Calculated properties

At the ωB97X-D3(BJ) level, the gas-phase insertion HfCl4 + SiHCl → Hf(SiHCl2)Cl3 (remark: the bond is only partly broken in the product) shows a distance in the product between the formerly bonded Hf and Cl atoms of 2.66 Å, a Mayer's bond order for the ruptured hafnium-chlorine bond in the reaction product of 0.42, a d(Hf–Si) of the new bond in the product of 2.65 Å, a Mayer bond order (MBO) of the newly formed Hf–Si bond in the product of 0.78, a d(Si–Cl) of the new bond in the product of 2.19 Å and a Mayer bond order (MBO) of the newly formed Si–Cl bond in the product of 0.85.